{"formula": "Ag2Pb", "sg": "Fm-3m", "xc": "DFT (r2SCAN)", "ΔEf [eV/atom]": 0.29}
{"formula": "monoclinic MgHgSe10", "sg": "C2/m", "xc": "WC", "remark": "doubtful: it includes the strain energy of another functional's geometry", "ΔEf [eV/atom]": -0.08}